First-principles data

Ag2Au3 in P4/m / r²SCAN / total magnetic moment per atom: 0.00 Bohr magnetons per atom
Ta5BiO in P4/mmm / r2SCAN+rVV10 / total magnetic moment per atom: 0.00 Bohr magnetons per atom
InK3P2 in Ibam / HSE / total magnetic moment per atom: 0.00 Bohr magnetons per atom
InGeTe2 in P4/mmm / r²SCAN / total magnetic moment per atom: 0.00 Bohr magnetons per atom